First-principles data

Q: What does rSCAN give for Bi2RuTiO6 (No. 166) (remark: doubtful: the gap is so narrow that the bands may be crossed or inverted)?
A: The calculated direct band gap is 0.018 eV.

Task: estimate the HSE06+D3(BJ) result for C16H4F6P2Te2 (No. 2).
Answer: calculated direct band gap 1.664 eV

Task: estimate the r2SCANh result for Pb2CdSeO6 (No. 225).
Answer: calculated direct band gap 2.085 eV

Q: What does LDA give for SnPb4SeTe4 (No. 139)?
A: The calculated direct band gap is 0.428 eV.